First-principles data

With r2SCAN meta-GGA, we obtain for O interstitial in low-density amorphous InGaZnO4 (5.53 g/cm³) (charge -1, with O bonded to Ga at 1.85 Å, Zn at 1.99 Å, In at 2.17 Å, Zn at 2.22 Å) (remark: a learned potential made the glass) a Bader charge of that O of -1.30 e.